Crystal	Space group	Functional	Result
Ti2Ni	I4/mcm	DFT-PBE	mass density 5.72 g/cm³; formation energy with respect to competing phases 31 meV atom⁻¹; cohesion energy 5.38 eV atom⁻¹; N(EF) 1.51 per eV per atom
C2H6SBr2	P2_1/m, no. 11	r2SCAN+D4	mass density 2.37 g/cm³; formation energy with respect to competing phases 22 meV atom⁻¹
GdHg3	P6_3/mmc, no. 194	DFT (r2SCAN)	mass density 13.22 g/cm³; formation energy with respect to competing phases -44 meV atom⁻¹; cohesion energy 1.76 eV atom⁻¹; N(EF) 0.48 per eV per atom
LiBePO4	Pna21	DFT (r2SCAN)	mass density 2.65 g/cm³; formation energy with respect to competing phases 13 meV atom⁻¹; cohesion energy 5.56 eV atom⁻¹
As2KLiMg2	P4/nmm, no. 129	r2SCAN+rVV10	mass density 2.94 g/cm³; formation energy with respect to competing phases 14 meV atom⁻¹; cohesion energy 2.90 eV atom⁻¹
BrCl4OP	Cm, no. 8	optB86b-vdW	mass density 2.20 g/cm³; formation energy with respect to competing phases 55 meV atom⁻¹
CClN2Sc	Cmmm, no. 65	DFT (r2SCAN)	mass density 2.39 g/cm³; formation energy with respect to competing phases 42 meV atom⁻¹; cohesion energy 5.75 eV atom⁻¹
AsGaTeZn	R3m, no. 160	r2SCAN+rVV10	mass density 5.56 g/cm³; formation energy with respect to competing phases 54 meV atom⁻¹; cohesion energy 3.00 eV atom⁻¹
TmPt4Tl	F-43m	DFT (r2SCAN)	mass density 17.49 g/cm³; formation energy with respect to competing phases 69 meV atom⁻¹; N(EF) 0.52 per eV per atom
BiS3Si	Pc, no. 7	r2SCAN+rVV10	mass density 4.77 g/cm³; cohesion energy 3.88 eV atom⁻¹
CsF5Tl4	P2_1/m, no. 11	DFT (r2SCAN)	mass density 7.13 g/cm³; formation energy with respect to competing phases 30 meV atom⁻¹; cohesion energy 3.39 eV atom⁻¹
Ag2AsCs	P4/nmm, no. 129	DFT (r2SCAN)	mass density 5.57 g/cm³; formation energy with respect to competing phases 4 meV atom⁻¹; cohesion energy 2.64 eV atom⁻¹